DFT results

When Ga7NiNd8O24 (P-1) is calculated with r2SCAN+U (remark: 4f moments left out; the magnetic order is undecided), the total magnetic moment per atom is 0.0 μB/atom.
We ran r2SCAN on SnCa3Se4 (P4/mmm) and found that its total magnetic moment per atom is 0.0 μB/atom.
When Cu6CaO8 (Fm-3m) is calculated with r2SCAN (remark: the magnetic order is undecided), the total magnetic moment per atom is 0.1 μB/atom.
When GaZnBa (Imm2) is calculated with r2SCAN+rVV10, the total magnetic moment per atom is 0.0 μB/atom.
We ran r2SCAN+rVV10 on Tb4P3S (I4/mmm) (remark: 4f moments left out) and found that its total magnetic moment per atom is 0.0 μB/atom.
We ran r2SCAN on GaRu4Zr3 (P4/mmm) and found that its total magnetic moment per atom is 0.0 μB/atom.
We ran r2SCAN on OsSe2 (Pnnm) and found that its total magnetic moment per atom is 0.0 μB/atom.
We ran r2SCAN on ZnPdTi6 (Pm-3) and found that its total magnetic moment per atom is 0.0 μB/atom.
We ran r2SCAN on InNa (Fd-3m) and found that its total magnetic moment per atom is 0.0 μB/atom.
When ZnMg2As2 (Ibca) is calculated with r2SCAN+rVV10, the total magnetic moment per atom is 0.0 μB/atom.
When Nb2MgO6 (P42/mnm) is calculated with HSE06, the total magnetic moment per atom is 0.0 μB/atom.
We ran HSE06 on LuNaGeO4 (Pnma) and found that its total magnetic moment per atom is 0.0 μB/atom.